First-principles data

bixbyite indium(III) oxide, N atom occupying an O lattice site neighboring a Zr atom occupying an In lattice site (NO–ZrIn), in its lowest form at each charge by HSE (remark: the pair may not be bound; its two charges lie on unlike sites or axes; not checked against measurements) → defect level E(+2/0) − E_v, hydrostatic strain with ΔV/V₀ = -1.5% 1.437 eV, defect level E(+2/0) − E_v, hydrostatic strain with ΔV/V₀ = +1.5% 1.490 eV, charge transition level ε(+2/0) relative to the VBM at -2% biaxial strain in the (001) plane, most favorable defect orientation 1.472 eV, charge transition level ε(+2/0) relative to the VBM at +2% biaxial strain in the (001) plane, most favorable defect orientation 1.521 eV, defect level E(+2/0) − E_v in the most stable orientation, uniaxially stressed along [110] to -1% strain 1.476 eV, defect level E(+2/0) − E_v in the most stable orientation, uniaxially stressed along [110] to +1% strain 1.477 eV
ordered Hf₀.₅Zr₀.₅O₂ [Pc, #7], C atom occupying an O lattice site neighboring a Sc atom occupying a Hf lattice site (CO–ScHf), an ordered alloy, in its lowest form at each charge by HSE (remark: the pair may not be bound; its two charges lie on unlike sites or axes; not checked against measurements) → defect level E(-1/-3) − E_v, hydrostatic strain with ΔV/V₀ = -1.5% 3.529 eV, defect level E(-1/-3) − E_v, hydrostatic strain with ΔV/V₀ = +1.5% 3.447 eV, Fermi level above E_V at which the stable charge state changes between -1 and -3, with -2% biaxial strain in the (001) plane 3.584 eV, Fermi level above E_V at which the stable charge state changes between -1 and -3, with +2% biaxial strain in the (001) plane 3.430 eV, ε(-1/-3) − E_VBM under [100] uniaxial stress at -1% strain 3.513 eV, ε(-1/-3) − E_VBM under [100] uniaxial stress at +1% strain 3.458 eV
quartz-type germania, Al atom occupying a Ge lattice site neighboring an Y atom occupying a Ge lattice site (AlGe–YGe), in its lowest form at each charge by HSE (remark: the pair may not be bound; the supercell may bias an open shell's anisotropy; not checked against measurements) → defect level E(-1/-2) − E_v, hydrostatic strain with ΔV/V₀ = -1.5% 3.282 eV, defect level E(-1/-2) − E_v, hydrostatic strain with ΔV/V₀ = +1.5% 3.311 eV, Fermi level above E_V at which the stable charge state changes between -1 and -2, with -2% biaxial strain in the (001) plane 3.246 eV, Fermi level above E_V at which the stable charge state changes between -1 and -2, with +2% biaxial strain in the (001) plane 3.309 eV, defect level E(-1/-2) − E_v in the most stable orientation, uniaxially stressed along [100] to -1% strain 3.295 eV, defect level E(-1/-2) − E_v in the most stable orientation, uniaxially stressed along [100] to +1% strain 3.308 eV
monoclinic hafnia, La atom occupying a Hf lattice site neighboring a Nb atom occupying a Hf lattice site (LaHf–NbHf), in its lowest form at each charge by HSE (remark: the supercell may bias an open shell's anisotropy; its two charges lie on unlike sites or axes; not checked against measurements) → defect level E(0/-1) − E_v, hydrostatic strain with ΔV/V₀ = -1.5% 4.045 eV, defect level E(0/-1) − E_v, hydrostatic strain with ΔV/V₀ = +1.5% 3.983 eV, Fermi level above E_V at which the stable charge state changes between 0 and -1, with +2% biaxial strain in the (001) plane 3.860 eV, ε(0/-1) − E_VBM under [100] uniaxial stress at -1% strain 4.059 eV, ε(0/-1) − E_VBM under [100] uniaxial stress at +1% strain 3.949 eV
α-quartz silicon dioxide [P3₂21, #154], P atom occupying a Si lattice site neighboring a S atom occupying an O lattice site (PSi–SO), in its lowest form at each charge by HSE (remark: the pair may not be bound; the supercell may bias an open shell's anisotropy; not checked against measurements) → defect level E(+2/+1) − E_v, hydrostatic strain with ΔV/V₀ = -1.5% 0.064 eV, Fermi level above E_V at which the stable charge state changes between +2 and +1, with -2% biaxial strain in the (001) plane 0.125 eV, defect level E(+2/+1) − E_v in the most stable orientation, uniaxially stressed along [100] to -1% strain 0.056 eV, defect level E(+2/+1) − E_v in the most stable orientation, uniaxially stressed along [100] to +1% strain 0.003 eV
4H-silicon carbide [P6₃mc, #186], vanadium atom occupying a Si lattice site neighboring a C vacancy, in its lowest form at each charge by HSE (remark: the spin is unsure; not checked against measurements) → defect level E(+1/0) − E_v, hydrostatic strain with ΔV/V₀ = -1.5% 1.512 eV, defect level E(+1/0) − E_v, hydrostatic strain with ΔV/V₀ = +1.5% 1.560 eV, Fermi level above E_V at which the stable charge state changes between +1 and 0, with -2% biaxial strain in the (001) plane 1.568 eV, Fermi level above E_V at which the stable charge state changes between +1 and 0, with +2% biaxial strain in the (001) plane 1.364 eV, defect level E(+1/0) − E_v in the most stable orientation, uniaxially stressed along [100] to -1% strain 1.417 eV, defect level E(+1/0) − E_v in the most stable orientation, uniaxially stressed along [100] to +1% strain 1.435 eV
HfSiO4 [I41/amd], Ti on Hf's site next to a vacancy of Hf, in its lowest form at each charge by HSE (remark: not checked against measurements) → defect level E(0/-2) − E_v, hydrostatic strain with ΔV/V₀ = -1.5% 1.809 eV, defect level E(0/-2) − E_v, hydrostatic strain with ΔV/V₀ = +1.5% 1.722 eV, Fermi level above E_V at which the stable charge state changes between 0 and -2, with -2% biaxial strain in the (001) plane 1.851 eV, Fermi level above E_V at which the stable charge state changes between 0 and -2, with +2% biaxial strain in the (001) plane 1.679 eV, defect level E(0/-2) − E_v in the most stable orientation, uniaxially stressed along [100] to -1% strain 1.753 eV, defect level E(0/-2) − E_v in the most stable orientation, uniaxially stressed along [100] to +1% strain 1.718 eV
α-aluminum oxide [R3̄c, #167], Mg atom occupying an Al lattice site neighboring a Zn atom occupying an Al lattice site (MgAl–ZnAl), in its lowest form at each charge by HSE (remark: the supercell may bias an open shell's anisotropy; its two charges lie on unlike sites or axes; not checked against measurements) → defect level E(0/-1) − E_v, hydrostatic strain with ΔV/V₀ = -1.5% 0.934 eV, defect level E(0/-1) − E_v, hydrostatic strain with ΔV/V₀ = +1.5% 0.930 eV, Fermi level above E_V at which the stable charge state changes between 0 and -1, with -2% biaxial strain in the (001) plane 0.942 eV, Fermi level above E_V at which the stable charge state changes between 0 and -1, with +2% biaxial strain in the (001) plane 0.711 eV, defect level E(0/-1) − E_v in the most stable orientation, uniaxially stressed along [100] to -1% strain 0.947 eV, defect level E(0/-1) − E_v in the most stable orientation, uniaxially stressed along [100] to +1% strain 0.892 eV
monoclinic zirconium dioxide, C atom occupying an O lattice site neighboring a Nb atom occupying a Zr lattice site (CO–NbZr), in its lowest form at each charge by HSE (remark: the supercell may bias an open shell's anisotropy; not checked against measurements) → defect level E(-1/-2) − E_v, hydrostatic strain with ΔV/V₀ = -1.5% 4.925 eV, defect level E(-1/-2) − E_v, hydrostatic strain with ΔV/V₀ = +1.5% 4.800 eV, Fermi level above E_V at which the stable charge state changes between -1 and -2, with -2% biaxial strain in the (001) plane 5.080 eV, Fermi level above E_V at which the stable charge state changes between -1 and -2, with +2% biaxial strain in the (001) plane 4.681 eV, ε(-1/-2) − E_VBM under [100] uniaxial stress at -1% strain 4.913 eV, ε(-1/-2) − E_VBM under [100] uniaxial stress at +1% strain 4.791 eV
wurtzite beryllia, Li atom occupying a Be lattice site neighboring a Li atom occupying a Be lattice site (LiBe–LiBe), in its lowest form at each charge by HSE (remark: not checked against measurements) → defect level E(+1/0) − E_v, hydrostatic strain with ΔV/V₀ = -1.5% 0.241 eV, defect level E(+1/0) − E_v, hydrostatic strain with ΔV/V₀ = +1.5% 0.266 eV, Fermi level above E_V at which the stable charge state changes between +1 and 0, with -2% biaxial strain in the (001) plane 0.236 eV, Fermi level above E_V at which the stable charge state changes between +1 and 0, with +2% biaxial strain in the (001) plane 0.186 eV, defect level E(+1/0) − E_v in the most stable orientation, uniaxially stressed along [100] to -1% strain 0.242 eV, defect level E(+1/0) − E_v in the most stable orientation, uniaxially stressed along [100] to +1% strain 0.223 eV
MgO [Fm-3m], N on O's site next to Sc on Mg's site, in its lowest form at each charge by HSE (remark: the supercell may bias an open shell's anisotropy; not checked against measurements) → defect level E(+1/0) − E_v, hydrostatic strain with ΔV/V₀ = -1.5% 1.499 eV, defect level E(+1/0) − E_v, hydrostatic strain with ΔV/V₀ = +1.5% 1.517 eV, charge transition level ε(+1/0) relative to the VBM at -2% biaxial strain in the (001) plane, most favorable defect orientation 1.446 eV, charge transition level ε(+1/0) relative to the VBM at +2% biaxial strain in the (001) plane, most favorable defect orientation 1.502 eV, defect level E(+1/0) − E_v in the most stable orientation, uniaxially stressed along [110] to -1% strain 1.508 eV, defect level E(+1/0) − E_v in the most stable orientation, uniaxially stressed along [110] to +1% strain 1.494 eV